crystal; case; method; remark; result
SiHI₂ adsorbate on the silicon-terminated (111) face of TiSi₂ in the C54 structure; -; rev-vdW-DF2; -; "shortest I-Si distance (adsorbate I, surface Si) 2.99 Å; shortest Si-Ti distance (adsorbate Si, surface Ti) 2.56 Å; minimum Si-Si bond length between adsorbate and surface 2.77 Å; longest I-Si bond length in the adsorbate 2.64 Å; length of the Si–H bond in the adsorbed state 1.50 Å"
I2 adsorbed on the (111) facet of CoSi₂ with Si as the terminating layer; -; rev-vdW-DF2; some starts fell apart, so it may be short-lived; "shortest I-Si distance (adsorbate I, surface Si) 2.61 Å; shortest I-Co distance (adsorbate I, surface Co) 2.93 Å; intra-adsorbate I–I bond length 2.99 Å"
I2 adsorbed on the (111) facet of NiSi₂ with Si as the terminating layer; -; rev-vdW-DF2; -; "shortest I-Si distance (adsorbate I, surface Si) 2.70 Å; shortest I-Ni distance (adsorbate I, surface Ni) 3.02 Å; intra-adsorbate I–I bond length 2.94 Å"
adsorbed SiI₃OH on Si-terminated tetragonal MoSi₂(112); -; rev-vdW-DF2; -; "shortest I-Si distance (adsorbate I, surface Si) 3.02 Å; length of the O–H bond in the adsorbed state 0.99 Å; length of the O–Si bond in the adsorbed state 1.63 Å; longest Si-I bond length in the adsorbate 2.52 Å"
TiI₄ adsorbate on a bare silicon (100) substrate, p(2×2) buckled-dimer surface; non-dissociative adsorption, θ = 0.85 nm⁻²; r2SCAN+rVV10; at best metastable, as a reacted form is lower in r2SCAN+rVV10; "shortest adsorbate–surface I–Si distance 2.61 Å; shortest adsorbate–surface Ti–Si distance 2.54 Å; largest change in d(I–Ti) from the free to the adsorbed molecule 0.408 Å"
SiH₂I₂ on Ni/Si-terminated NiSi(111); -; rev-vdW-DF2; some starts fell apart, so it may be short-lived; "shortest I-Si distance (adsorbate I, surface Si) 3.08 Å; longest I-Si bond length in the adsorbate 2.50 Å; length of the Si–H bond in the adsorbed state 1.49 Å"